[PET-OMat-S (machine-learned potential)] Ir3PdGeSi3 (No. 6): volume per atom = 15 Å^3/atom